DFT results

Au1 Nb2 Ta2 in C2/m by HSE06 -> energy of formation -0.05 eV per atom
Ag3 La2 Sc1 in P4/mmm by WC -> energy of formation -0.25 eV per atom